| Compound | System | Theory | Remark | Result |
|---|---|---|---|---|
| magnesium oxide | point defect C$_\text{O}$ | HSE06 | - | r$_{min}$(C–Mg), charge state q = 0 2.18 angstrom; C dopant offset from the lattice site at q = 0 0.00 angstrom |
| the gas-phase dissociation Co(SiH3)(CO)4⁺ → Co(CO)4 + SiH3⁺ | - | ωB97M-V//ωB97X-D3(BJ) | not checked against measurements; the double hybrid and the other functionals disagree | D(0 K) 2.66 eV |